Computed values

HSEsol gives B2 TiAu (Pm-3m) (at 2.5 GPa) (remark: doubtful) a magnetic moment per atom of 0.67 μ_B/atom. GGA-PBEsol gives BaCrO6P (P312, no. 149) (cell parameters taken from BaMoPO6) a magnetic moment per atom of 0.11 μ_B/atom. LDA gives MgLa2CrO6 (R-3) a magnetic moment per atom of 0.20 μ_B/atom. r²SCAN gives MnNi$_{3}$ (P6$_{3}$/mmc) a magnetic moment per atom of 1.45 μ_B/atom. As measured, MnNi3 (Cu3Au(L1_2) type, ordered, Pm-3m) has a saturation moment per atom of 1.1 μB (extrapolated to 0 K, highest reported value). PBEsol+SOC gives CaMn2O5 (Pmmn) (+3% uniaxial strain along [001]) a magnetic moment per atom of 0.00 μ_B/atom. GGA-PBEsol gives IrCo$_{3}$ (Pm-3m) a magnetic moment per atom of 1.39 μ_B/atom. TM predicts that Li$_{3}$UO$_{4}$ (I4/mmm) has a magnetic moment per atom of 0.12 μ_B/atom. HSE06 predicts that rutile VO2 (P42/mnm) (+3% uniaxial strain along [110]) has a magnetic moment per atom of 0.33 μ_B/atom.